Within PET-MAD-S 1.6 (machine-learned potential), orthorhombic NbVP₂ in Imm2 is found to have an atomic volume of 14.7 Å³/atom.
rhombohedral lithium bismuthate in R3̄ was studied in MACE-MPA-0 (machine-learned potential), where its atomic volume equals 13.0 Å³/atom.